DFT results

According to DFT (r2SCAN), monoclinic ZnFeMn2NbZr in #12 has a total magnetic moment per atom of 0.00 μB per atom.